{"compound": "Si2N2O", "space_group": "Cmc21", "system": "Sb on Si's site, net spin 0 μB at charge -1 and 1 μB at charge -2", "method": "HISS + one-dimensional multiphonon theory with HSE06 coupling", "remark": "one charge is never the lowest (negative U); the same atoms are lower as another defect; depends on where the coupling is taken; such values missed their lab check badly, and real capture can be far faster", "electron capture cross section by direct multiphonon emission at 300 K for the defect in charge state -1 [cm²]": 2.9e-20}
{"compound": "a free-standing (010) film of 6 cation layers cut from polar orthorhombic (Pca21) HfO2", "system": "polar axis c, 2×1 cell, bare, doped with 2 Y for Hf and 1 O vacancy per 53 Å² cell, dopants in the second cation layer at the face with the higher vacuum level before doping", "method": "LDA on r2SCAN+rVV10 geometries", "remark": "the same calculation in r2SCAN+rVV10 missed its lab check; includes the doped film's leaving its phase with the dopants in the middle", "segregation energy relative to the middle of the film (negative = favorable) [eV per Y]": 0.328}
{"compound": "Al2SbAs", "space_group": "P-4m2", "system": "Sc on Al's site, an ordered alloy", "method": "DD-RSH-CAM", "r_min(Sc–As), charge state q = 0 [Å]": 2.62, "magnitude of the Sc displacement from its lattice site for defect charge 0 [Å]": 0.17}
{"compound": "H/GaAs(110) with 8.9 H atoms nm⁻² adsorbed on the originally clean surface", "system": "surface area of 1.35 nm² per cell", "method": "rev-vdW-DF2//r2SCAN+rVV10", "remark": "r2SCAN+rVV10 missed its lab check on level shifts", "change in vacuum level on surface modification, aligned to the potential in the slab interior [eV]": -0.15}
{"compound": "post-reaction complex of the gas-phase protolysis Sn(N(CH3)2)4 + N2H4 → Sn(N(CH3)2)3(NH2NH) + HN(CH3)2", "system": "in the singlet electronic state", "method": "ωB97X-D3(BJ)", "entropy with respect to the infinitely separated reactants (298 K, 1 bar) [J/(mol K)]": -171.5, "overall charge on the first reactant's atoms by Hirshfeld (stockholder) partitioning [e]": 0.04}
{"compound": "atomic I adsorbed on Si-terminated tetragonal MoSi2(112) precovered with 14.5 F per nm²", "system": "1.24 nm² cell", "method": "r2SCAN+rVV10//rev-vdW-DF2", "remark": "the same calculation in rev-vdW-DF2 missed its lab check on clean surfaces; the surface itself rearranges; the layer rearranges into a higher form than its reference, and a lower one may exist; the layer has a lower arrangement that the search missed; may include a further rebuilding of the surface", "E_ads (negative if bound) [eV]": -2.17, "change in adsorbate binding energy from the clean surface (positive = weakened, negative = strengthened) [eV]": 0.63}
{"compound": "a-Ga-Zn-O (cation ratio Ga:Zn = 5:1)", "system": "O atom (bonded to 3 Ga; 3.84 Å from the defect) at an O vacancy (charge +2; the missing O was bonded to 3 Ga; nearest metals Ga at 2.0 Å, Ga at 2.1 Å, Ga at 2.7 Å, Ga at 2.9 Å and Ga at 3.3 Å)", "method": "DFT (r2SCAN)", "remark": "not checked against measurements; a learned potential made the glass; includes a lasting rearrangement of the glass; without the cell's charged background, about 0.2 eV higher per unit of positive charge; with the core hole its sign may differ", "initial-state chemical shift of the O 1s binding energy from its mean in the defect-free film [eV]": -0.15, "defect-induced initial-state shift in the O 1s binding energy of the same atom [eV]": -0.08}
{"compound": "uncovered (110) surface of TiO2 with the rutile structure", "system": "ordered monolayer of the thiol C6H6S (R-SH → RS* + H*, R = phenyl, H* on a surface anion)", "method": "r2SCAN+rVV10 on rev-vdW-DF2 geometries", "remark": "not checked against measurements; sensitive to the slab's thickness; a small difference, which magnifies errors; at one density or more, not every molecule is bonded to the surface; at one density or more, protons moved, so the layer isn't quite the equation's product", "reaction energy per additional molecule as coverage goes from 3.49 to 5.23 nm⁻² (negative if favourable) [eV]": -0.6}
{"compound": "aqueous cleavage of the Si-H bond of Si-H at a corner of a ten-atom cage cut from silicon and capped with H, as on a (111) face (a cluster model of silicon) by OH⁻ with N(CH3)4⁺", "system": "extra explicit H2O: 3, etchant: 1 mol/L, preassociated, mechanism: associative", "method": "ωB97M-V/SMD//B3LYP-D4", "remark": "this method missed its lab check", "relative electronic energy of the product complex (separated reactants set to zero) [kJ/mol]": -96.0}
{"compound": "perovskite-phase SrTiO3 with Ba occupying 2 of the Sr sites and Zr occupying 2 of the Ti sites in 8 formula units", "system": "single SQS, unstressed, space group Cc (No. 9)", "method": "DFT-PBEsol", "remark": "not checked against measurements", "ω_min of the optical phonons at Γ (40-atom cell, nonanalytic term excluded) [cm⁻¹]": 63, "frequency of the highest zone-center optical mode (40 atoms per cell, no LO/TO splitting) [cm⁻¹]": 820}
{"compound": "3C-SiC", "space_group": "F-43m, #216", "system": "Au_C center, net charge +1 e", "method": "DFT (r2SCAN)", "remark": "rough, as its electronic state depends on the k-points", "interatomic separation r(Au-Si) for the 3 Si atoms closest to Au [Å]": 2.32, "radial force constant kr between Au and each of its 3 nearest Si neighbours [eV/Å²]": 10.0, "interatomic distance r(Au–Si) to the 4th closest Si atom [Å]": 2.34, "Au–Si stretching force constant for the 4th nearest Si atom [eV/Å²]": 10.8}
{"compound": "Zn2SnO4 (P4122) with 12.5% of the Zn sites occupied by Ce (3.1×10²¹ cm⁻³)", "system": "ordered neutral dopant array, site with 4 oxygen neighbours, undoped r2SCAN cell", "method": "DFT (r2SCAN)", "remark": "not checked against measurements", "average linear lattice strain if the cell were allowed to relax [%]": 2.151, "fractional change in the c lattice constant if the supercell were relaxed [%]": 2.283, "relative change in lattice parameter perpendicular to c at zero stress [%]": 2.085, "(Δa/a)/N_dopant [Å³]": 6.97, "calculated band gap change due to dopant-induced lattice strain alone [eV]": -0.271}
{"compound": "a-SiO2 slab with a surface OH concentration of 4.1 per nm²", "system": "reaction O-H* + O-Ge(OH)3* → (O)2Ge(OH)2* + H2O (condensation; following O-H* + GeCl4 → O-GeCl3* + HCl and then O-GeCl3* + H2O → O-GeCl2(OH)* + HCl and then O-GeCl2(OH)* + H2O → O-GeCl(OH)2* + HCl and then O-GeCl(OH)2* + H2O → O-Ge(OH)3* + HCl; the grafted Ge is bonded to one O of the surface), in-plane supercell area of 1.45 nm²", "method": "transition-state theory on HSE06-D3(BJ)//r2SCAN+rVV10 with a ωB97M-V cluster correction", "remark": "not checked against measurements; one patch of a glass that a learned potential made", "log10 of the barrier-crossing rate constant (k in s⁻¹) at 100 °C": 3.1, "log10 of the barrier-crossing rate constant (k in s⁻¹) at 200 °C": 4.9, "log10 of the barrier-crossing rate constant (k in s⁻¹) at 300 °C": 6.1, "log10 of the barrier-crossing rate constant (k in s⁻¹) at 400 °C": 6.9}
{"compound": "bare Mo(110)", "system": "ordered monolayer of C6H6O (R-OH → RO* + ½ H2, R = phenyl), 3.58 molecules per nm², 1 per cell", "method": "rev-vdW-DF2", "remark": "a ring has leant over, and binds through its carbons", "mean count of surface attachment bonds [per molecule]": 7, "avg. bond length, adsorbate O to substrate Mo [Å]": 2.26, "avg. bond length, adsorbate C to substrate Mo [Å]": 2.50}
{"compound": "cleavage of the Si-N bond in Si(NH2)3-N(SiH3)2 (Si3N4 cluster model) by aqueous HF in the presence of H3PO4", "system": "extra explicit H2O: 3, etchant: 1 mol/L, preassociated, mechanism: associative", "method": "LC-ωPBE-D3(BJ)/SMD//B3LYP-D4", "remark": "this method missed its lab check; in ωB97M-V/SMD it lies below a neighboring minimum, so is no barrier from that side", "Gibbs free energy of TS6 relative to the free reactants at 25 °C (H transfer) [kJ/mol]": -85.6}
{"compound": "amorphous InGaZnO4 bearing 6.9 OH groups per square nanometer", "system": "C atom (bonded to H and 2 C; C-C 1.38 to 1.45 Å) of intact adsorbed Pt(MeCp)Me3, surface concentration Γ = 0.86 nm⁻²", "method": "r2SCAN ΔSCF on r2SCAN+rVV10 geometries", "remark": "its lab check passed, but had no case like this; one small patch, and a learned potential made the glass; the surface is metastable, as it has a lower form; partly dissociated, with a bond stretched by over 18%; a bond of the surface opens", "C 1s binding energy (referenced to the vacuum level of the adsorbate-free surface, calibrated to one measured line) [eV]": 288.62}